Computed values

AgBO2 [C2/m]
functional: DFT (r2SCAN)
remark: elastically unstable
elastic stiffness constant C46: 8.1 GPa

tetragonal CaHfNi4Si4 [P4/mmm]
functional: DFT (r2SCAN)
elastic stiffness constant C11: 239 GPa
elastic stiffness constant C12: 71.0 GPa
elastic stiffness constant C13: 116 GPa
elastic stiffness constant C33: 217 GPa
elastic stiffness constant C44: 89.2 GPa
elastic stiffness constant C66: 55.5 GPa

cubic TiCu4Au [F-43m]
functional: DFT (r2SCAN)
elastic stiffness constant C11: 257 GPa
elastic stiffness constant C12: 125 GPa
elastic stiffness constant C44: 80.4 GPa

monoclinic Fe3V(PO4)4 [Pm]
functional: r²SCAN+U
elastic stiffness constant C46: 2.0 GPa

eta-W3Co3N
functional: DFT (r2SCAN)
elastic stiffness constant C11: 494 GPa
elastic stiffness constant C12: 200 GPa
elastic stiffness constant C44: 108 GPa

monoclinic BaSn2O3 [C2/c]
functional: DFT (r2SCAN)
elastic stiffness constant C11: 77.3 GPa
elastic stiffness constant C12: 27.8 GPa
elastic stiffness constant C13: 20.2 GPa
elastic stiffness constant C22: 72.8 GPa
elastic stiffness constant C23: 39.7 GPa
elastic stiffness constant C33: 75.6 GPa

LaNiIrSn2 [P4/nmm]
functional: DFT (r2SCAN)
elastic stiffness constant C11: 193 GPa
elastic stiffness constant C12: 72.0 GPa
elastic stiffness constant C13: 89.2 GPa
elastic stiffness constant C33: 173 GPa
elastic stiffness constant C44: 55.3 GPa
elastic stiffness constant C66: 58.3 GPa

monoclinic ordered LiInTe1.5Se0.5 [C2]
functional: r²SCAN+rVV10
elastic stiffness constant C44: 16.1 GPa
elastic stiffness constant C55: 11.4 GPa
elastic stiffness constant C66: 17.9 GPa
elastic stiffness constant C15: -5.5 GPa
elastic stiffness constant C25: 1.8 GPa
elastic stiffness constant C35: 6.3 GPa